DFT results

Compound, Case, Method, Remark, Result
amorphous In-Ga-Zn oxide (In:Ga:Zn = 10:1:1), "Zn atom (bonded to 4 O; to 5 O without the defect; 2.09 Å from the defect) at an O vacancy (charge +2; the missing O was bonded to 3 In and 1 Zn; nearest metals Zn at 2.1 Å, In at 2.2 Å, In at 2.3 Å, In at 2.3 Å and Ga at 3.4 Å)", HSE06 on r2SCAN geometries, such values missed their lab check; a learned potential made the glass, ⁶⁷Zn quadrupolar coupling constant C_Q 18.1 MHz
"InGaZnO4 (amorphous, quench rate = 270 K/ps)", "Zn atom (bonded to 5 O; 2.66 Å from the defect) at interstitial H (charge +1; as a hydroxyl; nearest metals In at 2.5 Å, Zn at 2.5 Å, Zn at 2.7 Å, Zn at 2.7 Å and In at 2.7 Å)", LAK on r2SCAN geometries, "such values missed their lab check; a learned potential made the glass; the sign means little, as η is near 1", ⁶⁷Zn quadrupolar coupling constant C_Q -8.9 MHz
amorphous 1:1:4 indium-gallium-zinc oxide, "Zn atom (bonded to 4 O at 1.90 to 2.06 Å) (the lower in coupling of 2 such), quenched, defect-free, sample ID 2", r2SCAN with semicore states, such values missed their lab check; a learned potential made the glass, ⁶⁷Zn quadrupolar coupling constant C_Q -25.4 MHz
amorphous In-Ga-Zn oxide (In:Ga:Zn = 4:2:3), "Zn atom (bonded to 4 O at 1.94 to 2.06 Å), defect-free, quenched sample 3", r2SCAN with semicore states, such values missed their lab check; a learned potential made the glass, ⁶⁷Zn quadrupolar coupling constant C_Q 29.3 MHz
amorphous 1:3:6 indium-gallium-zinc oxide, "Zn atom (bonded to 4 O; 3.97 Å from the defect) at interstitial H (charge -1; as H on metal; nearest metals Zn at 1.6 Å, Zn at 1.7 Å, Ga at 2.3 Å, Zn at 2.8 Å and In at 3.1 Å)", r²SCAN, such values missed their lab check; a learned potential made the glass; usually not the lowest form at this charge, ⁶⁷Zn quadrupolar coupling constant C_Q -26.1 MHz; quadrupolar asymmetry 0.64
amorphous In-Zn oxide (In:Zn = 1:3), "Zn atom (bonded to 4 O; 2.49 Å from the defect) at interstitial H (charge +1; as a hydroxyl; nearest metals Zn at 2.5 Å, Zn at 2.5 Å, Zn at 2.5 Å, Zn at 2.6 Å and Zn at 2.7 Å)", HSE06 on r2SCAN geometries, such values missed their lab check; a learned potential made the glass, ⁶⁷Zn quadrupolar coupling constant C_Q -24.1 MHz
amorphous 2:1:2 indium-gallium-zinc oxide, "Zn atom (bonded to 4 O; to 5 O without the defect; 2.02 Å from the defect) at an O vacancy (charge +2; the missing O was bonded to 1 Ga and 3 Zn; nearest metals Ga at 1.8 Å, Zn at 2.0 Å, Zn at 2.2 Å, Zn at 2.7 Å and In at 3.6 Å)", HSE06 on r2SCAN geometries, such values missed their lab check; a learned potential made the glass, ⁶⁷Zn quadrupolar coupling constant C_Q 12.3 MHz
amorphous Ga-Zn oxide (Ga:Zn = 1:2), "Zn atom (bonded to 4 O at 1.91 to 2.10 Å), defect-free, quenched sample 2", HSE06 on r2SCAN geometries, "such values missed their lab check; a learned potential made the glass; the sign means little, as η is near 1", ⁶⁷Zn quadrupolar coupling constant C_Q -22.9 MHz
amorphous 5:1:3 indium-gallium-zinc oxide, "Zn atom (with a share of the trapped electrons; neighbours O at 1.98, 2.06, 2.09 and 2.22 Å; nearest metal In at 2.55 Å; 2.3 Å from the defect) at an O vacancy holding one H (charge -1; as H on metal; the missing O was bonded to 2 In, 1 Ga and 1 Zn; nearest metals Ga at 2.0 Å, In at 2.2 Å, In at 2.2 Å, Zn at 2.3 Å and In at 3.4 Å)", HSE06 on r2SCAN geometries, "such values missed their lab check; a learned potential made the glass; it may ionize in a larger cell; metals trap two of the electrons, and in HSE06 such forms are almost never as stable as charge +1", ⁶⁷Zn quadrupolar coupling constant C_Q -8.0 MHz; quadrupolar asymmetry 0.20
amorphous 3:1:1 indium-gallium-zinc oxide, "Zn atom (bonded to 3 O; to 4 O without the defect; 3.50 Å from the defect) at an O vacancy holding one H (charge -1; as H on metal; the missing O was bonded to 2 In and 1 Zn; nearest metals Ga at 1.1 Å, Zn at 1.8 Å, Zn at 2.0 Å, In at 3.3 Å and Zn at 3.4 Å)", HSE06 on r2SCAN geometries, "such values missed their lab check; a learned potential made the glass; it may ionize in a larger cell; metals trap two of the electrons, and in HSE06 such forms are almost never as stable as charge +1", ⁶⁷Zn quadrupolar coupling constant C_Q 50.3 MHz
amorphous GaZnO_x (Ga/Zn = 1/5), "Zn atom (bonded to 4 O; 3.76 Å from the defect) at an O vacancy (charge +2; the missing O was bonded to 4 Zn; nearest metals Zn at 1.9 Å, Zn at 2.4 Å, Zn at 2.7 Å, Zn at 2.8 Å and Ga at 3.1 Å)", LAK on r2SCAN geometries, such values missed their lab check; a learned potential made the glass; includes a lasting rearrangement of the glass, ⁶⁷Zn quadrupolar coupling constant C_Q 20.6 MHz
amorphous GaZnO_x (Ga/Zn = 2/1), "Zn atom (bonded to 4 O; 3.34 Å from the defect) at an O vacancy holding one H (charge +1; as H on metal; the missing O was bonded to 3 Ga; nearest metals Ga at 1.9 Å, Ga at 2.4 Å, Ga at 2.6 Å, Ga at 3.0 Å and Zn at 3.3 Å)", LAK on r2SCAN geometries, such values missed their lab check; a learned potential made the glass; includes a lasting rearrangement of the glass, ⁶⁷Zn quadrupolar coupling constant C_Q -23.6 MHz
amorphous In-Ga-Zn oxide (In:Ga:Zn = 1:1:2), "Zn atom (with a share of the trapped electrons; neighbours O at 1.98, 2.00 and 2.12 Å; nearest metal Zn at 2.74 Å; 4.29 Å from the defect) at interstitial H (charge -1; as a hydroxyl; nearest metals Zn at 2.4 Å, Zn at 2.4 Å, Zn at 2.5 Å, Ga at 2.8 Å and In at 3.0 Å)", LAK on r2SCAN geometries, "such values missed their lab check; a learned potential made the glass; it may ionize in a larger cell; metals trap two of the electrons, and in HSE06 such forms are almost never as stable as charge +1", ⁶⁷Zn quadrupolar coupling constant C_Q 12.4 MHz; quadrupolar asymmetry 0.55
amorphous InZnO_x (In/Zn = 1/2), "Zn atom (bonded to 4 O at 1.91 to 2.08 Å) (the lower in coupling of 2 such), quenched, defect-free, sample ID 2", r²SCAN, such values missed their lab check; a learned potential made the glass, ⁶⁷Zn quadrupolar coupling constant C_Q -23.3 MHz; quadrupolar asymmetry 0.65
amorphous 2:3:1 indium-gallium-zinc oxide, "Zn atom (bonded to 4 O; 3.95 Å from the defect) at an O vacancy holding one H (charge +1; as H on metal; the missing O was bonded to 2 In and 1 Ga; nearest metals Ga at 1.7 Å, In at 2.1 Å, In at 3.3 Å, In at 3.5 Å and Ga at 3.6 Å)", r²SCAN, such values missed their lab check; a learned potential made the glass, ⁶⁷Zn quadrupolar coupling constant C_Q -20.8 MHz; quadrupolar asymmetry 0.81
amorphous InZnO_x (In/Zn = 1/1), "Zn atom (bonded to 4 O; 2.47 Å from the defect) at an O vacancy (charge +2; the missing O was bonded to 1 In and 3 Zn; nearest metals Zn at 2.3 Å, Zn at 2.3 Å, Zn at 2.5 Å, In at 2.5 Å and Zn at 3.0 Å)", r²SCAN, such values missed their lab check; a learned potential made the glass, ⁶⁷Zn quadrupolar coupling constant C_Q 44.8 MHz; quadrupolar asymmetry 0.68